Computed values

Formula & Symmetry & Functional & Remark & Calculated band gap E$_{g}$ [eV] & experimental value \\
\hline
NbAgF$_{6}$ & Fm$\bar{3}$m & HSE06 hybrid DFT & - & 4.53 & - \\
VAs$_{2}$O$_{4}$ & P4$_{2}$/mbc & HSE06 hybrid DFT & - & 1.84 & - \\
Pt$_{3}$Ca$_{6}$Ge$_{5}$P$_{10}$ & P$\bar{1}$ & r2SCAN meta-GGA & - & 0.46 & - \\
IrBaO$_{5}$ & P$\bar{1}$ & HSE06 hybrid DFT & - & 1.45 & - \\
Mn$_{2}$Ca$_{2}$P$_{3}$H & Cmcm & HSE06 hybrid DFT & - & 0.99 & - \\
Mn$_{2}$LiCsP$_{2}$ & P4/nmm & HSE06 hybrid DFT & - & 1.48 & - \\
FeCo$_{2}$SbO$_{6}$ & R3 & r2SCAN+U & - & 1.91 & - \\
TiTl$_{4}$O$_{4}$ & C2/m & r2SCAN meta-GGA & - & 1.32 & - \\
Ag$_{4}$CaO$_{3}$ & P$\bar{3}$m1 & r2SCAN meta-GGA & - & 0.00 & - \\
Ga$_{3}$ScN$_{4}$ & Cmc2$_{1}$ & r2SCAN meta-GGA & - & 1.83 & - \\
Fe$_{3}$MnSm$_{2}$Ba$_{2}$O$_{11}$ & P1 & HSE06 hybrid DFT & 4f levels left out & 0.75 & - \\
V$_{2}$O$_{5}$ & Cmm2 & HSE06 hybrid DFT & - & 3.09 & V2O5 (Pmmn): band gap 2.1 eV \\